DFT results

pristine bixbyite In₂O₃(111) surface, reaction InCl3(TMEDA)* + 3 H* (on O) → In vacancy holding 3 H + InCl3(TMEDA)(g) (TMEDA = tetramethylethylenediamine) at a top In atom (originally bonded to 5 O), cell area 1.78 nm² / r2SCAN+rVV10 (remark: not checked against measurements; a state may be metastable; the last uptake includes an O atom's return to its site) / desorption energy (E_des) of the etch product 3.12 eV
pristine bixbyite Y₂O₃(111) surface, reaction Y(HCOO)3* + 3 H* (on O) → Y vacancy holding 3 H + Y(HCOO)3(g) at a top Y atom (originally bonded to 5 O), cell area 1.94 nm² / r2SCAN+rVV10 (remark: not checked against measurements; a state may be metastable) / desorption energy (E_des) of the etch product 6.04 eV